Computed values

a learned potential, harmonic, on a structure that the potential relaxed and DFT didn't run on CaSc2O4 in Fd-3m finished: lowest optical phonon at Γ (negative if imaginary) by a learned potential = 167 cm⁻¹, highest phonon at Γ without the LO shift by a learned potential = 646 cm⁻¹, lowest phonon among the waves that double the cell (negative if imaginary) by a learned potential = 93 cm⁻¹, most imaginary phonon (negative, or 0 if there is none) by a learned potential = 0 cm⁻¹, top of the phonon spectrum by a learned potential = 729 cm⁻¹, mean phonon frequency by a learned potential = 366 cm⁻¹